DFT results

Calculations on CrV3W3 in P-1, triclinic with r²SCAN yield a shortest W–Cr distance of 2.56 angstrom, a shortest V–Cr distance of 2.59 angstrom and a shortest V–W distance of 2.60 angstrom.